crystal, symmetry, theory, single-crystal elastic constant C46 [GPa]
ZrV2O6, Cm, r2SCAN+U and HSE06, 6.6